RbNa₂F₃ (Immm) / DFT-LDA / formation energy per atom: -2.99 eV atom⁻¹
SrMoF₆ (I4/m), [110] axis strained uniaxially by +1% / r2SCAN meta-GGA / net spin moment: 0.25 μB/atom